Computed values

Crystal	Space group	System	Method	Remark	Result
the reaction Si3H8* → SiH3SiH2SiH2* + H* on Si-terminated CoSi2(111) precovered with 9.0 Cl per nm²	-	1.12 nm² cell	r²SCAN+rVV10//rev-vdW-DF2	not checked against measurements; the surface itself rearranges; the layer rearranges into a higher form than its reference, and a lower one may exist; may include a further rebuilding of the surface	reaction energy for separately adsorbed reactants and products 0.44 eV
monoclinic HfO2	-	Ba(Hf)–N(O) center, charge +2, spin 1/2, on the O site with 3 Hf at a mean 2.08 Å, about C1 symmetry, nucleus: O with 3 Hf at 2.10 to 2.16 Å, 2.65 Å from the atom with the most spin	HSE	-	¹⁷O principal hyperfine coupling constant (smallest in magnitude) -0.20 MHz; ¹⁷O HFC principal value A_ii (second largest in magnitude) -0.41 MHz; largest-magnitude principal value of the ¹⁷O hyperfine tensor -8.78 MHz; A_iso^core(¹⁷O) 2.02 MHz
(-111) crystal plane of beta-phase ZrF4, as a surface	-	ligand transfer F* + Al(C2H5)3 → C2H5* + AlF(C2H5)2, which hands C2H5 to a top Zr atom (originally bonded to 6 F), in-plane supercell area: 1.80 nm2	ωB97M-V//r²SCAN+rVV10	r2SCAN+rVV10 missed its lab check on barriers; a higher saddle may lie on the way; a lower path may exist; a more strongly bound state lies off this path	overall activation barrier including product desorption (maximum energy increase from any state to a subsequent one) 1.17 eV
gaseous Hf(CH3N(CH3)NH)I3	-	-	ωB97X-D3(BJ)	-	permanent dipole moment 5.94 D
B4 ZnO	-	S(O) defect, charge +1, spin 1/2, about C1 symmetry, nucleus: O with 4 Zn at 1.94 to 1.99 Å, 3.28 Å from the atom with the most spin	PBEsol on HSE06 geometries	this charge is never the stable one; not fully relaxed; probably depends on the cell's size; sensitive to the k-mesh; the sign means little, as η is near 1	¹⁷O C_Q 0.95 MHz
intermetallic LiAl	Fd-3m, no. 227	N(i)–V(Li) center, in a hole beside the vacant site	r²SCAN + defect scattering theory	not checked against measurements; less reliable, as a host atom has left its site	Δρ_0/c in the dilute limit 64.1 μΩ cm per at.%
F-for-O substitution in amorphous Ga-Zn oxide with 1 Ga to every 1 Zn	-	O site with Ga–O = 1.91 Å and Zn–O = 1.98, 2.00, 2.02 Å before defect formation	HISS	a learned potential made the glass; not checked against measurements; one site in one model	Fermi level, counted upwards from the conduction band minimum, at which the ion takes two electrons and parts into a neutral O vacancy and a distant ion (charge +1) 0.51 eV
a-InGaZnO4 with interstitial O	-	where the defect of charge 0 is a peroxide species, first O coordinated to Ga at 1.88 Å and Zn at 2.07 Å, second to Zn at 2.00 and 2.22 Å, E_F at the bottom of the conduction band, with respect to 1/2 O2	HSE	a learned potential made the glass; not checked against measurements, and a related check on crystals missed; a single hole may be bound too weakly; one site in one model; includes a lasting rearrangement of the glass; a lower form of another sort isn't counted	formation energy of the defect in the -1 charge state 0.31 eV
MoSe2/WSe2/WSe2 van der Waals heterostructure (bottom/middle/top) in the AbA/CaC/AbA configuration	-	stacking listed bottom to top, anions in uppercase, layers strained to a common in-plane lattice constant	rev-vdW-DF2	not checked against measurements; sensitive to the choice of valence shells	binding energy per interface between layers 22.43 meV Å⁻²
vacant Ga site near the interface of pseudomorphic Al0.5Ga0.5N on GaN(0001)	-	Ga-polar (0001) GaN/Al0.5Ga0.5N interface 1, 4.1 Å into the Al0.5Ga0.5N, site with 4 N bonds	HSE	one site in one model; this method missed its lab check	0/-1 CTL relative to the GaN VBM 1.38 eV; trap level (0/-1) below E_C of GaN 1.83 eV; 0/-1 CTL relative to the Al0.5Ga0.5N VBM 1.65 eV; trap level (0/-1) below E_C of Al0.5Ga0.5N 2.50 eV; -1/-2 CTL relative to the GaN VBM 1.78 eV; trap level (-1/-2) below E_C of GaN 1.43 eV
a free-standing (001) film of 6 cation layers cut from monoclinic (P21/c) ZrO2	-	2×1 cell, bare, doped with 1 Be for Zr and 1 O vacancy per 54 Å² cell, dopants in the second cation layer	r²SCAN+rVV10	this method missed its lab check; the doped film is only metastable with the dopants in the middle	segregation energy of Be from the film's middle, negative if favorable -0.673 eV per Be
(10-10) face of AlN whose topmost Al atoms each carry one OH and whose topmost N atoms each carry one H	-	band of the Al-O stretch of OH bonded to Al and Mo (one mode per cell) at the reacting site after the step O-H* + MoO2Cl2 → O-MoO2Cl* + HCl, slab model with a cell area of 0.9 nm²	rev-vdW-DF2	not checked against measurements; the product may have lower forms	out-of-plane IR intensity per cell 16 km/mol
B diffusion along the (20-21)[1-210] symmetric tilt grain boundary in hcp Ru	-	-	RPBE	the same calculation in r2SCAN missed its lab check	Q ∥ [1-210] (incl. any defect formation) 0.91 eV; Q ∥ [10-1-4] (incl. any defect formation) 3.11 eV; activation energy in the easiest direction minus the bulk value -0.75 eV; Q_gb − Q_v + E_seg (minimum over directions, E_seg < 0 for segregation) -2.19 eV
In-substituted polar orthorhombic HfO2 with In on 6.25% of cation sites and 1.56% of the O sites vacant to compensate it	-	coherent with the (111) plane of the polar phase at +2% biaxial strain, in its own most stable orientation, one SQS supercell (Hf30In2O63)	r²SCAN+rVV10	-	cell volume normalised by the number of cation sites 34.05 Å^3; average in-plane stress (positive = tensile, negative = compressive) 6.7 GPa
4H-SiC	-	F(i) defect, 4H, q = +1, without phonon-carrier scattering, isotropic average	r²SCAN + T-matrix and Boltzmann transport	this method missed its lab check on dopants that give free carriers; the defect's scattering is probably a little low; rough, as an atom is too loosely held to be harmonic	phonon thermal conductivity at room temperature and a defect density of 1 × 10¹⁷ cm⁻³ 428 W/m·K; lattice thermal conductivity κ_L (300 K, 1e18 defects/cm³) 423 W/m·K; κ_L at room temperature with 1 × 10¹⁹ defects/cm³ 382 W/m·K; κ_L at room temperature with 1 × 10²⁰ defects/cm³ 247 W/m·K; κ_lat(300 K) at a defect concentration of 1×10²¹ cm⁻³ 105 W/m·K
Ir(MeCp)(chd) adsorbed on Ir(211) precovered with 1.6 (MeCp) per nm²	-	1.82 nm² cell, chd: 1,3-cyclohexadiene	RPBE//rev-vdW-DF2	the same calculation in rev-vdW-DF2 missed its lab check on clean surfaces; an adsorbate's ring lies on the surface, and has nearly left its metal; an adsorbed state may be short-lived	change in adsorbate binding energy from the clean surface (positive = weakened, negative = strengthened) 3.07 eV
the reaction TiF4(g) + 3/2 (CH3)3CNH2(g) → TiN(s) + CH3C(CH2)CH3(g) + 1/2 CH3C(CH3)NH(g) + 1/6 CH3CHCH2(g) + 4 HF(g)	-	-	optB88-vdW//rev-vdW-DF2	this method missed its lab check, putting depositions too far uphill	reaction energy (electronic) 4.27 eV; thermodynamic driving force as ΔG of reaction at 200 °C, each gas at 1 bar 1.89 eV; thermodynamic driving force as ΔG of reaction at 300 °C, each gas at 1 bar 1.46 eV; thermodynamic driving force as ΔG of reaction at 400 °C, each gas at 1 bar 1.01 eV
SiI3N(CH3)2 adsorbed on Si/Ti-terminated C54-TiSi2(131) (axes a < b < c)	-	-	detailed balance with unit sticking on rev-vdW-DF2	this method missed its lab check on binding energies; an adsorbed state has a lower form, perhaps behind a barrier; some starts fell apart, so it may be short-lived	log10 of the desorption rate constant in s⁻¹ at 200 °C -0.6; log10 of the desorption rate constant in s⁻¹ at 300 °C 2.6; log10 of the desorption rate constant in s⁻¹ at 400 °C 4.8
reaction Ni(iPr-dad)2* → Ni(iPr-dad)* + iPr-dad* on Ni/Si-terminated NiSi(111) precovered with 2.6 Si per nm²	-	1.54 nm² cell, iPr-dad: 1,4-diisopropyl-1,4-diazabutadiene	rev-vdW-DF2	this method missed its lab check on clean surfaces' barriers; the saddle has no imaginary mode on a rigid slab; the surface itself rearranges; the clean surface's value is doubtful; DFT didn't follow the whole path; it binds differently on the clean surface	E_TS(covered) − E_TS(clean), both relative to the gas phase 0.26 eV
In-Zn-O in the amorphous phase (In:Zn at. ratio 1:5)	-	O atom (bonded to 4 Zn at 1.96 to 2.08 Å) (the lower in coupling of 2 such), quenched sample no. 5, free of defects	LAK on r²SCAN geometries	such values missed their lab check; a learned potential made the glass	¹⁷O QCC (C_Q) -3.39 MHz
reaction AlH2(N(CH3)3)* → AlH(N(CH3)3)* + H* on Al-terminated D023-ZrAl3(110)	-	-	harmonic transition-state theory on r²SCAN+rVV10//rev-vdW-DF2	the same calculation in rev-vdW-DF2 missed its lab check on barriers	log10(k_1/s⁻¹), forward step, T = 200 °C 9.2; log10(k_1/s⁻¹), forward step, T = 300 °C 10.0; log10(k_1/s⁻¹), forward step, T = 400 °C 10.5; log10(k_rev/s⁻¹) at 300 °C, per site at unit coverages 11.3
amorphous In-Ga-Zn oxide (In:Ga:Zn = 1:4:1)	-	O atom (of a hydroxyl; neighbours Ga at 1.98 Å (which has 5 O), In at 2.29 Å (6 O); H at 0.966 Å; 0.97 Å from the defect) at interstitial H (charge -1; as a hydroxyl; nearest metals Ga at 2.4 Å, Ga at 2.4 Å, Ga at 2.5 Å, In at 2.6 Å and Ga at 2.8 Å)	LAK ΔSCF on r²SCAN geometries	a learned potential made the glass; metals trap two of the electrons, and in HSE06 such forms are almost never as stable as charge +1; includes a lasting rearrangement of the glass; without the cell's charged background, about 0.2 eV higher per unit of positive charge	O 1s core-level binding energy shift relative to the O average in the defect-free film 0.86 eV
titanium carbide TiC	Fm-3m, no. 225	one O atom captured by the Ti monovacancy, 5 Ti and 2 C around the O atom, C of the host moved out of lattice position	r²SCAN+rVV10 on rescaled r²SCAN geometries	not checked against measurements; the lone vacancy reconstructs, with host C displaced off the lattice sites	interstitial O–vacancy binding energy without zero-point correction (positive = attractive) 4.10 eV; energy released when the vacancy captures an interstitial O atom (positive if exothermic, with r²SCAN zero-point correction) 4.10 eV
gaseous ScCl2(NiPr2)	-	name: dichloro(diisopropylamido)scandium	G0W0@ωB97X-D3(BJ)//ωB97X-D3(BJ)	not checked against measurements	ionization energy of occupied level 7, counted from the highest, degenerate levels grouped 12.4 eV; ionization energy of occupied level 8, counted from the highest, degenerate levels grouped 12.8 eV; ionization energy of occupied level 9, counted from the highest, degenerate levels grouped 13.3 eV; ionization energy of occupied level 10, counted from the highest, degenerate levels grouped 13.4 eV; ionization energy of occupied level 11, counted from the highest, degenerate levels grouped 14.5 eV; ionization energy of occupied level 12, counted from the highest, degenerate levels grouped 15.0 eV
the reaction SiH3N(CH3)2* → SiH2N(CH3)2* + H* on Si-terminated PtSi(011) (axes b < a < c) precovered with 3.8 N(CH3)2 per nm²	-	1.58 nm² cell	r²SCAN+rVV10//rev-vdW-DF2	the same calculation in rev-vdW-DF2 missed its lab check on clean surfaces' barriers; it binds differently on the clean surface	E_TS(covered) − E_TS(clean), both relative to the gas phase 0.83 eV
the gas-phase ion-pair formation e⁻ + BMe2(OPh) → BMe2⁺ + OPh⁻ + e⁻	-	-	r²SCAN-D4//ωB97X-D3(BJ)	not checked against measurements	thermochemical reaction threshold ΔE(0 K) 8.67 eV
5-layer stack of BN in Ab Ca Ab Ba Ab stacking	-	sites labeled bottom to top, uppercase for anions and lowercase for cations	rev-vdW-DF2	not checked against measurements; this method probably binds layers somewhat too strongly	binding energy per interface between layers 21.24 meV Å⁻²
a-Y2O3	-	one N2 molecule, energetically preferred site in one glass model, centered 1.41 Å from the nearest atom of the unperturbed network, closest approach N–O at 2.51 Å, guest at rest	r²SCAN+rVV10	a learned potential made the glass; bonds of the glass change; counted from a lower form of the glass	highest harmonic vibrational wavenumber of the guest in the rigid glass 2360 cm⁻¹; 2nd largest harmonic wavenumber of the guest species with the host immobilized 300 cm⁻¹; 3rd highest harmonic normal-mode frequency of the gas species with the glass network fixed 280 cm⁻¹; harmonic vibrational frequency of the guest's 4th highest mode with the glass atoms frozen 210 cm⁻¹; harmonic vibrational frequency of the guest's 5th highest mode with the glass atoms frozen 170 cm⁻¹; harmonic vibrational frequency of the guest's 6th highest mode with the glass atoms frozen 120 cm⁻¹
fluorinated anatase TiO2(101), with 5.2 terminal F and 5.2 bridging F per nm²	-	O atom (bonded to H and C, and to Ti of the surface; donating an H bond to F) of intact adsorbed iPrOH, coverage 0.86 per nm²	PBEsol ΔSCF on r²SCAN+rVV10 geometries	its lab check passed, but had no case like this	O 1s binding energy (referenced to the vacuum level of the adsorbate-free surface, calibrated to one measured line) 539.34 eV; O 1s binding energy shift relative to the substrate peak 2.08 eV
Ga-Zn-O in the amorphous phase (Ga:Zn at. ratio 5:1)	-	Ga atom (bonded to 4 O at 1.83 to 1.86 Å) (the higher in coupling of 2 such), quenched sample no. 6, free of defects	LAK on r²SCAN geometries	such values missed their lab check; a learned potential made the glass	⁷¹Ga quadrupole coupling constant (C_Q) 11.4 MHz
N-terminated rock-salt TaN(111) / CsCl-type NiAl(110) junction	-	bottom-to-top order, 11:8 surface-cell match, maximum strain 1.8%, 8° twist between close-packed rows of successive crystals	GGA-PBEsol	the same calculation in r2SCAN missed its lab check; an idealized interface; a layer is distorted or partly rebuilt; this functional has a lower form; counted to the lower form of the bare face	work of adhesion between TaN (bottom) and NiAl (top) 0.98 J m-2
substrate-free Hf0.5Zr0.5O2 film 6 cation layers thick, cut parallel to the (100) plane of the antipolar Pbca crystal	-	indices in the a, b, c = 10.0, 5.2, 5.1 Å setting, Hf/Zr alternating plane by plane, after adsorption of 2 NH3 per side per 27 Å² cell	HSE06 on r²SCAN+rVV10 geometries	not checked against measurements; sensitive to the arrangement of H; the k-mesh can miss a band edge	ionisation potential averaged over the two faces 5.28 eV